Computed values

1. diamond cubic Si in Fd-3m, interstitial Ru, charge 0, spin 1, about Td symmetry, nucleus: Si with 4 Si at 2.33 to 2.35 Å, 4.79 Å from the atom with the most spin, mean of 4 alike: r2SCAN on HSE06 geometries net spin on the atom (in its Voronoi cell) 0.002 electrons